| Crystal | Symmetry | Case | Theory | Remark | Result |
|---|---|---|---|---|---|
| wurtzite ZnO with Na on 16.7% of the cation sites and B on 16.7% of the cation sites | - | stress-free, one quasi-random Zn32Na8B8O48 cell | DFT-PBEsol | not checked against measurements | lattice parameter a 3.205 angstrom; lattice parameter c 5.150 angstrom |
| a-Ga-Zn-O (cation ratio Ga:Zn = 1:1) | - | Zn atom (bonded to 4 O; 3.22 Å from the defect) at an O vacancy with one H 3.9 Å away (charge -1; as H on metal; the missing O was bonded to 3 Ga; the metals nearest to the vacant site are Ga at 1.3 Å, Ga at 1.5 Å, Zn at 1.8 Å, Zn at 3.2 Å and Zn at 3.3 Å) | LAK on r2SCAN geometries | such values missed their lab check; a learned potential made the glass; metals trap two of the electrons | electric quadrupole interaction constant C_Q(⁶⁷Zn) -13.2 MHz |
| a shorted capacitor of tetragonal (P4mm) PbZr0.5Ti0.5O3 (001) between Ni-ended NiAl(001) electrodes | - | 16 cation planes thick, ending in (Zr,Ti)O2 below and PbO above, ordered alloy, CsCl-type NiAl strained to fit the film, abrupt single-domain model, polarized away from the top interface, planes counted from the interface that the polarization points away from | r2SCAN+rVV10 | not checked against measurements | Fermi-level density of states of cation layer 7 2.7e-06 per eV per cation; Fermi-level density of states of cation layer 8 1.5e-06 per eV per cation; Fermi-level density of states of cation layer 9 1.2e-06 per eV per cation; Fermi-level density of states of cation layer 10 1.5e-05 per eV per cation; Fermi-level density of states of cation layer 11 1.8e-05 per eV per cation; Fermi-level density of states of cation layer 12 0.00044 per eV per cation |
| aqueous cleavage of the Si-Si bond of Si(OH)-Si across the dimer of a nine-atom cage cut from Si(100) and capped with H (a cluster model of silicon) by F⁻ | - | 3 further explicit waters, etchant at 1 mol/L, associative path | PBE0-D3(BJ)/SMD//B3LYP-D4 | this method missed its lab check; the change with temperature is unreliable | log10(k_Eyring/s⁻¹) per bond at 80 °C with 1 mol/L etchant 4.3 |
| a-In-Ga-O (cation ratio In:Ga = 1:2) | - | O atom (bonded to 1 In and 2 Ga; 3.44 Å from the defect) at an O vacancy (charge 0; the missing O was bonded to 3 In and 1 Ga; nearest metals Ga at 1.8 Å, In at 2.0 Å, In at 2.0 Å, In at 2.8 Å and In at 3.6 Å) | LAK on r2SCAN geometries | such values missed their lab check; a learned potential made the glass | ¹⁷O C_Q 4.17 MHz |
| 4H-SiC | P6_3mc | Be_Si–B_Si pair, 4H polytype, charge 0, spin 1/2, on the hexagonal site of Si and the hexagonal site of Si, about C1 symmetry, nucleus: Si with 4 C at 1.86 to 1.93 Å, 1.86 Å from the atom with the most spin | PBEsol on HSE06 geometries | the cell is far too small for this state; the isotropic part lacks core polarization | isotropic HFCC of ²⁹Si 4.50 MHz; A_dip(²⁹Si) (A∥ = A_iso + 2A_dip) -0.63 MHz |
| MFM capacitor at V = 0 (film: Pca21 Hf0.5Zr0.5O2 (001), both electrodes: TiN (111) with Ti termination) | - | 8 cation planes thick, ordered alloy, rock-salt TiN strained to fit the film, abrupt single-domain model, polarization counted from cubic fluorite, with 1/2 N added for each outermost cation at its top interface, polarized toward the top interface | PBEsol with a finer k-mesh on r2SCAN+rVV10 geometries | the same calculation in HSE06 missed its lab check; a band edge is near the Fermi level in r2SCAN+rVV10, so carriers may spill into the film; electrons in the film probably pin an interface's barrier | n-type SBH (polarization into the interface) 0.25 eV |
| Ru | Fm-3m | under a constant hydrostatic tension of 2 GPa, in shear on (111) along [11-2], other stresses relaxed, stress and strain counted from the hydrostatic state | DFT-PBEsol | past the first instability in r2SCAN | τ_true at shear strain γ = 10.5% 15.9 GPa; τ_true at shear strain γ = 14% 20.0 GPa; τ_true at shear strain γ = 17.5% 22.9 GPa; τ_true at shear strain γ = 21% 24.2 GPa; τ_true at shear strain γ = 24.5% 23.4 GPa |
| zinc-blende GeSi | F-43m | interstitial Fe, ordered model, charge +1, 3 unpaired electrons, no free-carrier scattering, 1e20 defects/cm³ | r2SCAN + T-matrix and Boltzmann transport | this method missed its lab check on dopants that give free carriers; leaves out scattering by the defect's spin or reorientation; rough, as its electronic state depends on the k-points; the real, disordered material conducts heat much less well | mean phonon scattering rate at 0.5 THz due solely to defect-induced IFC changes 0.0040 ns⁻¹; mean phonon scattering rate at 1 THz due solely to defect-induced IFC changes 0.077 ns⁻¹; mean phonon scattering rate at 1.5 THz due solely to defect-induced IFC changes 0.59 ns⁻¹; mean phonon scattering rate at 2 THz due solely to defect-induced IFC changes 11 ns⁻¹; mean phonon scattering rate at 3 THz due solely to defect-induced IFC changes 41 ns⁻¹; mean phonon scattering rate at 4 THz due solely to defect-induced IFC changes 24 ns⁻¹ |
| reaction HfCp2Cl2* → HfCp2Cl* + Cl* on Si-terminated HfSi(210) (axes b < c < a) | - | - | optB88-vdW//rev-vdW-DF2 | this method puts whole depositions too far uphill | reaction energy with each species adsorbed separately 0.14 eV |
| C dangling-bond centre (C adatom over second-layer C, three Si neighbours) near the SiO2 interface of polar-face 4H-SiC | - | 0.5 Å into the amorphous SiO2 from interface 1, the Si face, (0001), of 4H-SiC against SiO2, total charge 0, reaction: C• + HF → C-F + H | LC-ωPBE | one path at one site in one model; a route with other bond changes is lower; the released atom ends up bonded, not free; an end point may not be fully relaxed; the climb out of an intermediate well exceeds this barrier; more than one step, with one saddle converged; not checked against measurements | energy of the transition state relative to the final state 2.38 eV |
| amorphous In-Zn oxide (In:Zn = 1:5) | - | O atom (neighbours Zn at 1.90 Å (which has 3 O), Zn at 1.92 Å (3 O), Zn at 1.98 Å (4 O), Zn at 2.01 Å (4 O); 3.5 Å from the defect) at an O vacancy holding one H (charge +1; as H on metal; the missing O was bonded to 1 In and 3 Zn; nearest metals In at 2.0 Å, Zn at 2.1 Å, Zn at 2.3 Å, Zn at 3.1 Å and Zn at 3.2 Å) | r2SCAN ΔSCF | not checked against measurements; a learned potential made the glass; without the cell's charged background, about 0.2 eV higher per unit of positive charge | O 1s core-level binding energy shift relative to the O average in the defect-free film 0.59 eV |
| Pca2_1 ZrO2 (111) slab in vacuum (3 cation layers) | - | polar axis c, with 4 H2O taken up on each face and 1 × (H⁺ taken off on the positive face and H⁺ added on the negative face) per 46 Å² cell | one-shot HSE06 on r2SCAN+rVV10 orbitals and geometries | not checked against measurements; some molecules are loosely bound and turn easily; sensitive to the arrangement of H; the k-mesh can miss a band edge | electron affinity (EA) on the face with positive polarisation charge 1.32 eV; electron affinity of the negative polar surface 0.60 eV |
| a-Ga-Zn-O (cation ratio Ga:Zn = 5:1) | - | Ga atom (bonded to 5 O; 3.30 Å from the defect) at an O vacancy holding one H (charge +1; as H on metal; the missing O was bonded to 3 Ga; nearest metals Ga at 1.7 Å, Ga at 2.3 Å, Ga at 2.5 Å, Ga at 2.9 Å and Ga at 3.3 Å) | DFT-r2SCAN | such values missed their lab check; a learned potential made the glass | NQCC C_Q for Ga-71 20.3 MHz; quadrupole asymmetry parameter η 0.63 |
| hydroxylated wurtzite ZnO(0001) surface with 5.6 OH per nm² in bridge sites | - | C atom (in C2H5; bonded to 2 H and C, and to Zn of the surface) of reacted GaEt3 (split into C4H10Ga (on O) and C2H5 (on Zn)), coverage 0.92 per nm² | r2SCAN+rVV10 | the slab has an unscreened polarization field; other products may be lower | length of the shortest carbon–hydrogen bond 1.09 angstrom; longest C-H bond distance 1.10 angstrom; r(C-C) 1.53 angstrom; C–Zn bond length to the surface 2.00 angstrom; perpendicular height above the outermost heavy atom of the adsorbate-free substrate 0.8 angstrom |
| breaking of the Si-O bond in a cluster model of SiO2, Si(OSiH3)F2-OSiH3, by H3PO4 with H3O⁺ participation in the aqueous phase | - | 3 further explicit waters, etchant at 1 mol/L, its parts already together, associative path | LC-ωPBE-D3(BJ)/SMD//B3LYP-D4 | this method missed its lab check; in ωB97M-V/SMD it lies below a neighboring minimum, so is no barrier from that side | relative Gibbs energy of TS2 (hydrogen transfer, 25 °C, separated reactants as zero) 47.1 kJ mol⁻¹ |
| the reaction Mo(N(CH3)2)4* → Mo(CH3NCH2)(N(CH3)2)3* + H* on Mo/Si-terminated tetragonal MoSi2(110) | - | - | optB88-vdW//rev-vdW-DF2 | this method puts whole depositions too far uphill | reaction energy with each species adsorbed separately -0.02 eV |
| IrSi | Pnma | S trapped at a vacancy of Si, S next to 6 Ir and 2 Si | DFT-r2SCAN | - | lowest of the three local vibrational mode energies of S (host atoms fixed) 31 meV; S LVM energy (middle of 3 modes, fixed host) 38 meV; highest S vibrational frequency ħω in the rigid-lattice approximation 40 meV |
| reaction Ir(C2H4)2(acac)* → Ir(C2H4)(acac)* + C2H4* on Ir(111) precovered with 5.6 NH per nm² | - | 1.61 nm² cell, acac: acetylacetonate | r2SCAN+rVV10//rev-vdW-DF2 | the same calculation in rev-vdW-DF2 missed its lab check on clean surfaces' barriers; the layer has a lower arrangement that the search missed; the layer rearranges into a higher form than its reference, and a lower one may exist; the search may have missed a lower arrangement of the layer; any barrier to entering the layer is left out | apparent activation barrier, referenced to the gas-phase reactant -0.87 eV |
| Rh(CO)2(ads) → Rh(CO)(ads) + CO(ads) on Rh(111) | - | - | harmonic transition-state theory on RPBE//rev-vdW-DF2 | a ligand is bound by another atom than usual | log10 of the rate constant of the forward reaction in s⁻¹ at 200 °C 11.8; log10 of the rate constant of the forward reaction in s⁻¹ at 300 °C 12.0; log10 of the rate constant of the forward reaction in s⁻¹ at 400 °C 12.2 |
| amorphous Ga-Zn oxide (Ga:Zn = 2:1) | - | O atom (bonded to 2 Ga and 1 Zn at 1.81 to 2.04 Å), defect-free, quenched sample 8 | LAK on r2SCAN geometries | such values missed their lab check; a learned potential made the glass | ¹⁷O C_Q 4.86 MHz |
| a-In-Ga-O (cation ratio In:Ga = 1:5) | - | O atom (bonded to 3 Ga; to 2 Ga without the defect; 2.30 Å from the defect) at an O vacancy holding one H (charge -1; as H on metal; the missing O was bonded to 3 Ga; nearest metals Ga at 1.6 Å, Ga at 1.8 Å, Ga at 2.5 Å, Ga at 3.4 Å and Ga at 3.6 Å) | DFT-r2SCAN | not checked against measurements; a learned potential made the glass; metals trap two of the electrons, and in HSE06 such forms are almost never as stable as charge +1; without the cell's charged background, about 0.2 eV higher per unit of positive charge; with the core hole its sign may differ | initial-state O 1s core-level shift (CLS) from the mean O binding energy in the defect-free film -0.01 eV; initial-state O 1s core-level binding energy shift relative to the same atom in the defect-free structure 0.18 eV |
| amorphous Si3N4 with 4.3 NH2 and 4.3 NH per nm² | - | band of the rock of NH2 bonded to Si (mixed with the wag of NH2 bonded to Hf and Si; the higher in wavenumber of 2 such; one mode per cell) at the reacting site after the step N-H* + HfCl4 → N-HfCl3* + HCl, 1.2 nm² cell | DFT-PBEsol | not checked against measurements; one small patch, and a learned potential made the glass; the product may have lower forms; rough, from few k-points | IR intensity per cell summed over both in-plane directions 55 km/mol |
| cubic BN | - | C_B–C_B pair, charge +1, spin 1/2, about Cs symmetry, nucleus: C with 3 N at 1.45 Å, part of the defect and with the most spin | DD-PBE0 on HSE06 geometries | - | isotropic HFCC for ¹³C 215 MHz; anisotropic ¹³C HFC A_aniso (A∥ = A_iso + 2A_aniso) 77.9 MHz; Voronoi spin population of the atom 0.605 electrons |